Simulation summary

Task: estimate the r2SCAN+rVV10 result for wurtzite-structure AlN containing 8.33 at.% magnesium and 8.33 at.% silicon relative to total cations ((0001) film at -2% biaxial strain, one quasi-random Al40Mg4Si4N48 cell) (remark: not checked against measurements).
Answer: longitudinal acoustic velocity along c (open circuit) 11.41 km s⁻¹

Q: What does r2SCAN meta-GGA give for wurtzite-structure AlN containing 16.7 at.% calcium and 16.7 at.% hafnium relative to total cations ((0001) film at +1% biaxial strain, one quasi-random Al32Ca8Hf8N48 cell) (remark: not checked against measurements)?
A: The longitudinal acoustic velocity along c (open circuit) is 7.13 km s⁻¹.